1. Mg6PtIn2 (space group P-62m): DFT-r2SCAN volume per atom 21.1 A^3/atom